Simulation summary

Compound  Space group  Method  Remark  ΔH_mix relative to CsSnBr3 (Pnma) and CsSnCl3 (Pnma) [meV atom⁻¹]
monoclinic ordered CsSnBr1.25Cl1.75  Pm  rev-vdW-DF2  doubtful: the cell and its end members may not have kept one structure  5.920